Computed values

rev-vdW-DF2 predicts that the surface reaction SiCl(ads) + H(ads) → HCl(ads) + Si(ads) on Si-terminated PtSi(011) (lattice parameters b < a < c) (remark: not checked against measurements) has a reaction energy relative to isolated adsorbed species, without coadsorbate interactions of 1.69 eV. r²SCAN+rVV10 predicts that the reaction MoCl5 → MoCl4* + Cl* at a full inhibitor layer of ethanol (bound by EtOH → C2H5O* + ½ H2; 6.7 per nm²) on bare TiN(100) surface (1.78 nm² periodic slab model) (remark: not checked against measurements; a product has no bond to the surface, and might desorb) has a final-state energy with products adsorbed, relative to reactants at infinite separation of -1.72 eV. RPBE//rev-vdW-DF2 gives *Ir(C₂H₅)(CO)₃ → *Ir(C₂H₄)(CO)₃ + *H over Ir(111) (remark: this method puts whole depositions too far uphill; a ligand is bound by another atom than usual) a reaction energy relative to isolated adsorbed species, without coadsorbate interactions of -0.23 eV. rev-vdW-DF2 gives the reaction MoH2Cp2* + O* → MoH2(cyclo[CCHCHCHCH])(Cp)* + OH* on Mo(321) (remark: this method puts whole depositions too far uphill) a reaction energy relative to isolated adsorbed species, without coadsorbate interactions of -0.70 eV. RPBE//rev-vdW-DF2 gives the reaction I2* → 2 I* on Si-terminated CoSi2(111) (remark: not checked against measurements) a reaction energy relative to isolated adsorbed species, without coadsorbate interactions of -1.39 eV. rev-vdW-DF2 predicts that CH₃CH(CH₂)CH₃ transfer from adsorbed Al(CH₃CH(CH₂)CH₃)2Cl to the Al-terminated Al₃Ta(110) surface to leave adsorbed Al(CH₃CH(CH₂)CH₃)Cl (remark: this method puts whole depositions too far uphill; a pose with a barely broken bond is lower) has a reaction energy relative to isolated adsorbed species, without coadsorbate interactions of 0.14 eV. RPBE//rev-vdW-DF2 predicts that the reaction Ni(CH2CHCH2)* → Ni* + CH2CHCH2* on Ni/Si-terminated NiSi(111) (remark: this method puts whole depositions too far uphill) has a reaction energy relative to isolated adsorbed species, without coadsorbate interactions of -0.50 eV. r²SCAN+rVV10//rev-vdW-DF2 gives *CHCCHCCHCHO → *CHCCHCCHCO + *H over Ru(0001) (remark: not checked against measurements) a reaction energy relative to isolated adsorbed species, without coadsorbate interactions of -0.47 eV. rev-vdW-DF2//r²SCAN+rVV10 predicts that the reaction [C4H9O3P]H* + HfCl4 → [C4H9O3P]HfCl3* + HCl at a full inhibitor layer of butylphosphonic acid (bound by BuPO3H2 + OH* → PC4H10O3* + H2O; 4.7 per nm²), less one molecule per cell, on amorphous Ta2O5 with 4.7 OH per nm² (1.27 nm² cell) (remark: not checked against measurements; a chelated product may be lower; one patch of a glass that a learned potential made; the reference layer relaxed to a lower form; the slab has a lower form) has a ΔE_rxn (separated reactants → separated products) of -0.26 eV. PBE0-D3(BJ) on r²SCAN+rVV10 geometries predicts that the reaction Si-N + CH3OH → Si-OCH3 + H-N of one molecule with one Si-N bond in Si₄₄N₆₂H₂₆ supercell representing amorphous SiN:H with 20 at% H (one typical 1.74 Å Si–N bond, bonded neighbours: 1 H and 3 N for the target Si, 3 Si for the outgoing N, whose back-bonds lie at 111° and 126° to the bond) (remark: the same calculation in r2SCAN+rVV10 missed its lab check on reaction energies; the glass is a bond-switching model; the attacked bond doesn't fully break) has a reaction energy relative to the gas-phase molecule and the pristine glass (negative = exothermic) of 1.97 eV. rev-vdW-DF2//r²SCAN+rVV10 gives the reaction O-Mo(NMe2)3* → O-MoH(NMe2)2* + MeN=CH2 (β-hydride elimination; following O-H* + Mo(NMe2)4 → O-Mo(NMe2)3* + HNMe2; the grafted Mo is bonded to one O of the surface) on hydroxylated (101) surface of α-cristobalite SiO₂, 4.9 OH nm⁻², all single silanols (1.63 nm² simulation cell) (remark: not checked against measurements; a structure isn't fully relaxed) an energy of reaction to the separated products of 2.02 eV and an energy of desorption of the gaseous product of 1.56 eV. RPBE//r²SCAN+rVV10 gives the reaction I* + H* → HI(g) (recombinative desorption) at facing atoms of two dimer rows (Ge-I and Ge-H) on clean Ge(001)-(2×1) apart from the reaction site (2.56 nm² simulation cell) (remark: not checked against measurements) an energy of reaction to the separated products of 1.24 eV. HSE06-D3(BJ)//r²SCAN+rVV10 with a CCSD(T) cluster correction gives the etch step (*N)3Si(NH2) + HF(g) → (*N)2SiF(NH2) + *NH (HF breaking the Si-N back bond) on a-Si₃N₄ surface model with 4.3 NH₂ sites and 4.3 NH sites per nm² (at the Si atom initially coordinated to four N atoms at 1.72, 1.75, 1.77 and 1.77 Å, breaking the 1.77 Å bond, 1.16 nm² supercell) (remark: not checked against measurements; its edge-sharing tetrahedra may be unusually reactive; one patch of a glass that a learned potential made; one site of one small amorphous model; the surface is metastable, as it has a lower form) an E(product) − E(separated reactants) of -1.10 eV. optB88-vdW//r²SCAN+rVV10 predicts that the reaction triazole → C2H2N3* + H* (by C-H scission; triazole = 1,2,4-triazole) on pristine Cu(111) (0.88 nm² periodic slab model) (remark: not checked against measurements) has a final-state energy with products adsorbed, relative to reactants at infinite separation of -0.44 eV. RPBE//rev-vdW-DF2 gives the reaction dmap* → CH3CHCH2N(CH3)CH3* + O* on Al-terminated θ-CuAl2(001) (dmap: 1-dimethylamino-2-propoxide) (remark: not checked against measurements) a reaction energy relative to isolated adsorbed species, without coadsorbate interactions of -1.37 eV. optB88-vdW//rev-vdW-DF2 gives the reaction Al(N(CH3)2)(EtCp)* → Al(EtCp)* + N(CH3)2* on Al-terminated RuAl(100) (remark: this method puts whole depositions too far uphill) a reaction energy relative to isolated adsorbed species, without coadsorbate interactions of 0.92 eV. RPBE//rev-vdW-DF2 gives Ta(CH₃)₃Cl* → Ta(CH₃)₃* + Cl* on the Si-terminated TaSi₂(101̄2) surface (remark: this method puts whole depositions too far uphill; the surface itself rearranges) a reaction energy relative to isolated adsorbed species, without coadsorbate interactions of -0.54 eV. rev-vdW-DF2 predicts that *CHCN → *CH + *CN on the Si-terminated (111) facet of NiSi₂ (remark: not checked against measurements) has a reaction energy relative to isolated adsorbed species, without coadsorbate interactions of 0.86 eV. optB88-vdW//rev-vdW-DF2 predicts that the reaction AlH2(CH2CHCH2)* → AlH2* + CH2CHCH2* on Al/Co-terminated CoAl(110) (remark: this method puts whole depositions too far uphill) has a reaction energy relative to isolated adsorbed species, without coadsorbate interactions of -0.14 eV. ωB97M-V//r²SCAN+rVV10 gives the etch step *Zn + *OH + HF(g) → *Zn-F + H2O(g) (HF turning OH into H2O) on hydroxylated wurtzite ZnO(0001), with 5.6 bridging OH per nm² (in-plane supercell area: 1.08 nm2) (remark: not checked against measurements; the polar slab has an unscreened field) a ΔE_rxn (separated reactants → separated products) of -0.41 eV and an overall reaction energy at the most favorable site found, separated reactants to separated products of -0.50 eV. RPBE//rev-vdW-DF2 gives the CH₃N(CH₂)CH₂CH(CH₃)O* + O* → CH₃N(CH)CH₂CH(CH₃)O* + OH* step on the (111) surface of Ni (remark: not checked against measurements) a reaction energy relative to isolated adsorbed species, without coadsorbate interactions of 0.01 eV. rev-vdW-DF2 predicts that Al(CH₃CH(CH₂)CH₃)3(ad) + Ti(CH₃)Cl₃(ad) → Al(CH₃CH(CH₂)CH₃)3Cl(ad) + Ti(CH₃)Cl₂(ad) on γ-TiAl(110) (Al-terminated) (remark: this method puts whole depositions too far uphill) has a reaction energy relative to isolated adsorbed species, without coadsorbate interactions of 0.28 eV. r²SCAN+rVV10//rev-vdW-DF2 predicts that *CH₃CH₂CH₂C → *CH₃CH₂CHC + *H over W(110) (remark: not checked against measurements) has a reaction energy relative to isolated adsorbed species, without coadsorbate interactions of -0.28 eV. rev-vdW-DF2 predicts that CH₃Br* → CH₃* + Br* on the Al-terminated Al₃Ti(110) surface (remark: not checked against measurements) has a reaction energy relative to isolated adsorbed species, without coadsorbate interactions of -1.40 eV. r²SCAN on r²SCAN+rVV10 geometries gives the reaction P=O + NH3 → P(NH2)-OH of one molecule with one P=O bond in borophosphosilicate glass with three B and two P to 14 Si (modelled as Si28B6P4O75) (mean over 3 typical bonds) (remark: the same calculation in r2SCAN+rVV10 missed its lab check on reaction energies; the glass is a bond-switching model) a reaction energy relative to the gas-phase molecule and the pristine glass (negative = exothermic) of 0.89 eV. r²SCAN+rVV10 gives the reaction MoO2Cl* + H2 → MoHO2* + HCl on amorphous HfO₂ surface of 6.7 OH/nm² carrying the O-MoO₂Cl* product of the MoO₂Cl₂ step O-H* + MoO₂Cl₂ → O-MoO₂Cl* + HCl (1.19 nm² periodic slab model) (remark: not checked against measurements; one patch of a glass that a learned potential made) a ΔE_rxn (separated reactants → separated products) of 1.24 eV. r²SCAN+rVV10 predicts that the reaction Mg(C5H5)2(g) → MgC5H5* + C5H5* (dissociative adsorption; MgC5H5 goes to the Ga atom and C5H5 to the N atom) at two top atoms that surface each other across a trough (bare Ga and bare N) on clean GaN(11-20) (1.14 nm² cell) (remark: not checked against measurements; one fragment hasn't reached its own site) has an energy of the product relative to the separated reactants of -0.60 eV. optB88-vdW//rev-vdW-DF2 gives the reaction Rh(Me-amd)* → Rh(CH3NC(CH2)NCH3)* + H* on Si-terminated MnP-type RhSi(011) (axes b < a < c) (Me-amd: N,N'-dimethylacetamidinate) (remark: this method puts whole depositions too far uphill) a reaction energy relative to isolated adsorbed species, without coadsorbate interactions of 0.20 eV. HSE06-D3(BJ)//r²SCAN+rVV10 with a ωB97M-V cluster correction gives the reaction H* + H* → H2(g) (recombinative desorption) at two bonded surface atoms (Ge-H and Ge-H) on hydrogen-terminated Si(110) surface (1.25 nm² simulation cell) (remark: not checked against measurements; other bonds change too; the surface rearranged as it relaxed) an energy of reaction to the separated products of 1.61 eV, a reaction energy with products still adsorbed of 1.52 eV and an energy of desorption of the gaseous product of 0.09 eV. optB88-vdW//rev-vdW-DF2 predicts that the reaction Ti(N(CH3)2)(Cp)* → Ti(N(CH3)2)* + (Cp)* on Si-terminated C54-TiSi2(111) (remark: this method puts whole depositions too far uphill; the surface itself rearranges) has a reaction energy relative to isolated adsorbed species, without coadsorbate interactions of 0.95 eV. rev-vdW-DF2 predicts that the reaction SiBr2I2* → SiBr2I* + I* on Si-terminated hexagonal MoSi2(10-11) (remark: not checked against measurements; the surface itself rearranges) has a reaction energy relative to isolated adsorbed species, without coadsorbate interactions of -1.45 eV. ωB97M-V//r²SCAN+rVV10 predicts that the reaction RuCp2 → Ru(C5H5)* + C5H5* (RuCp2 = bis(cyclopentadienyl)ruthenium) on hydroxylated m-ZrO₂(1̄11) with 4.5 × 10¹⁴ bridging OH/cm² (1.33 nm² periodic slab model) (remark: not checked against measurements) has an E(adsorbed products) − E(separated reactants), with the surface annealed of 0.57 eV.